Benchmark for Hf3Al2 (P42/mnm)

Density. Calculations give 10.08 g/cm³ with r2SCAN+rVV10 and 10 g/cm³ with r2SCAN. In the lab it is 9.941 g/cm³ (X-ray).

Lattice constant a. Calculations give 7.54 Å with r2SCAN. Measurements give 7.535 Å (Zr3Al2 type).

Lattice constant c. Calculations give 6.887 Å with r2SCAN. Measurements give 6.906 Å (Zr3Al2 type).